{"compound": "Pb3CdSnTe5", "space_group": "R3m, #160", "system": "7% unlike-species pairs, R3m ordering", "method": "PBEsol", "remark": "doubtful", "relative energy vs. the R3m ordering with 29% heteroatomic pairs [meV per atom]": 0.863}